DFT results

Within GGA-PBE, Nb2GaC MAX phase (P63/mmc) (on the lattice of Nb2AlC) is found to have a density of states within about 0.2 eV of the Fermi energy of 0.436 states/eV per atom. Within GGA-PBEsol, tetragonal Ca₂ZrRuO₆ (P4/mmm) is found to have a density of states within about 0.2 eV of the Fermi energy of 0.351 states/eV per atom, a spin polarization near the Fermi level of -8.60 % and a maximum local spin moment of 1.249 μ_B. cubic scandium monoantimonide (Fm3̄m) (using the ScAs cell parameters) was studied in r²SCAN, where its density of states within about 0.2 eV of the Fermi energy equals 0.149 states/eV per atom. Within LDA, orthorhombic Li₂Al (Cmcm) is found to have a density of states within about 0.2 eV of the Fermi energy of 0.260 states/eV per atom.